Simulation summary

Compound & Symmetry & Functional & Theoretical energy band gap [eV] \\
\hline
TiS$_{2}$O$_{8}$ & R3, No. 146 & hybrid DFT (HSE06) & 3.9 \\
RuCoP & Pnma, No. 62 & hybrid DFT (HSE06) & 0.0 \\
PuU$_{2}$LiS$_{4}$ & P2/m, No. 10 & DFT (r2SCAN) & 0.0 \\
Fe$_{2}$Se$_{3}$ & C2/m, No. 12 & hybrid DFT (HSE06) & 0.3 \\
Ba2NiCu3Si2 & P3m1 & DFT (r2SCAN) & 0.0 \\
NbNaRb$_{2}$Se$_{4}$ & Fddd, No. 70 & hybrid DFT (HSE06) & 2.8 \\
URaSi$_{2}$O$_{8}$ & Cmcm, No. 63 & DFT (r2SCAN) & 2.7 \\
CrO(PO4) & Cc & r2SCAN+U & 1.9 \\